1. CePd2In (space group P63/mmc), silver-on-indium substitution, 1 in every 8 substituted: SOGGA (remark: doubtful: it includes the strain energy of another functional's geometry) substitution energy 1.0 eV
2. Cd5S3Se2 (space group Immm), P substituting for S (site 1 of 2), 1 in 9: DFT-LDA (remark: doubtful: it includes the strain energy of another functional's geometry) substitution energy 2.2 eV